First-principles data

Q: What does r2SCAN ΔSCF on r2SCAN+rVV10 geometries give for an Al atom (bonded to 2 C and Cl, and to Co of the surface) of intact adsorbed AlMe2Cl on bare CoSi2(111), ending in a Si-Co-Si trilayer (coverage 0.91 per nm²) (remark: not checked against measurements; at best metastable, as a reacted form is lower)?
A: The Al 2p3/2 binding energy shift relative to Al bonded to 2 C and Cl in gas-phase AlMe2Cl, with the work function of the adsorbate-free surface added is -2.69 eV, the initial-state part of the Al 2p3/2 shift (relative to Al bonded to 2 C and Cl in gaseous AlMe2Cl, after adding the adsorbate-free surface's work function) is 0.05 eV and the final-state (screening) part of the Al 2p3/2 shift (relative to Al bonded to 2 C and Cl in gaseous AlMe2Cl, after adding the adsorbate-free surface's work function) is -2.74 eV.

Task: estimate the rev-vdW-DF2 result for interstitial H in the subsurface of Si-terminated tetragonal WSi2(112) (the most weakly bound atom of an adsorbed layer of 9.7 H atoms/nm² (8 per cell), with the others left on the surface, most stable site 2.15 to 4.3 Å deep).
Answer: vertical offset of H above the highest atoms of the clean substrate -3.58 angstrom, closest hydrogen–silicon contact distance 1.78 angstrom, closest hydrogen–tungsten contact distance 1.84 angstrom, distance between H and its nearest H neighbour in the adsorbed layer 4.68 angstrom and Bader charge on H -0.57 e

Q: What does DD-PBE0 on r2SCAN+rVV10 geometries give for anatase TiO2:Ga,Ta (2 Ga and 2 Ta at Ti sites, 8-formula-unit cell) (lowest arrangement found, stress-free, space group C2/m) (remark: not checked against measurements)?
A: The calculated E_gap is 4.0 eV.

Task: estimate the HSE06 result for CsCl-type CuBe (r2SCAN structure).
Answer: mean Fermi velocity vF 14.3 ×10⁵ m/s

Q: What does harmonic transition-state theory on rev-vdW-DF2 give for the reaction Al(N(CH3)2)(CH3)2* → Al(N(CH3)2)(CH3)* + CH3* on Al-terminated Al3Ta(110) (remark: this method missed its lab check on barriers; an earlier saddle may be higher; no saddle was found on the path)?
A: The log10 of the forward rate constant in s⁻¹ at 200 °C is 13.0, the log10 of the forward rate constant in s⁻¹ at 300 °C is 13.1, the log10 of the forward rate constant in s⁻¹ at 400 °C is 13.1, the common logarithm of the rate constant of the back reaction in s⁻¹ per site, at 300 °C and unit coverages is 12.3 and the log10 of the reactive sticking probability at 300 °C is 0.0.

Q: What does optB88-vdW//rev-vdW-DF2 give for the reaction CH3C(O)CHCHCHCH* → CH2C(O)CHCHCHCH* + H* on Rh(111) (remark: not checked against measurements)?
A: The reaction energy with each species adsorbed separately is -0.20 eV.

Task: estimate the rev-vdW-DF2 result for the reaction CN* → C* + N* on Hf/N-terminated HfN(100) (remark: the program warned about an electronic state; a much lower path may exist).
Answer: length of the breaking C-N bond in the transition state 2.58 angstrom, TS imaginary mode frequency with a frozen slab (absolute value) 291 1/cm, net QTAIM charge on the adsorbate in the transition state -1.55 e and zero-point energy correction to the forward activation energy -0.04 eV

Task: estimate the r2SCAN ΔSCF on r2SCAN+rVV10 geometries result for a C atom (in C3H8N; bonded to 2 H, N and C) of the adsorbed product of the step Si-H* + Hf(NEtMe)4 → Si-NEtMe* + HfH(NEtMe)3 on Si(100)-(2×1), with one H on each dimer atom (coverage 0.85 per nm²) (remark: the product may have lower forms).
Answer: C 1s XPS peak position on a binding-energy scale zeroed at the adsorbate-free surface's vacuum level and calibrated with one measured line 290.15 eV

Task: estimate the transition-state theory on optB88-vdW//r2SCAN+rVV10 result for the reaction Ru(tmm)(CO)3 → Ru(tmm)(CO)2* + CO (Ru(tmm)(CO)3 = tricarbonyl(trimethylenemethane)ruthenium) at a full inhibitor layer of 2,2,6,6-tetramethyl-3,5-heptanedione (enol) (bound by Hthd + NH2* → C11H19O2* + NH3; 1.7 per nm²), less one molecule per cell, on amorphous Si3N4 with 4.3 NH2 and 4.3 NH per nm² (1.16 nm² cell, gas at 10 Pa) (remark: not checked against measurements; its edge-sharing tetrahedra may be unusually reactive; one patch of a glass that a learned potential made; the reference layer relaxed to a lower form; the slab has a lower form; with estimated vibrations).
Answer: log10(r_net / s⁻¹) per site at 150 °C, competing reactions neglected -10.8, log10(r_net / s⁻¹) per site at 250 °C, competing reactions neglected -8.8 and log10(r_net / s⁻¹) per site at 350 °C, competing reactions neglected -7.4

Task: estimate the rev-vdW-DF2//r2SCAN+rVV10 result for the reaction MoF6 → MoF5* + F* (dissociative adsorption) on bare W(110) (1.13 nm² cell) (remark: not checked against measurements).
Answer: reaction energy for the lowest-energy site found, from separated reactants to product -4.47 eV

Q: What does RPBE + dilute-defect thermodynamics with r2SCAN vibrations give for Zr on the Si site in Zr2Si [I4/mcm, tetragonal] (remark: not checked against measurements)?
A: The log10 of the equilibrium defect concentration per lattice site at 400 °C in the stoichiometric crystal is -21.4, the log10 ceq (per lattice site) at 400 °C, Si-rich by 0.2 at.% is -35.3 and the log10 ceq (per lattice site) at 400 °C, Zr-rich by 0.2 at.% is -2.7.

Task: estimate the r2SCAN+rVV10 result for the reaction Ru(acac)2(CO)2 → Ru(acac)2(CO)* + CO* (Ru(acac)2(CO)2 = bis(acetylacetonato)dicarbonylruthenium) on clean (0001) facet of Ru (1.57 nm² cell) (remark: this method missed its lab check on barriers).
Answer: transition-state energy relative to the separated reactants -3.82 eV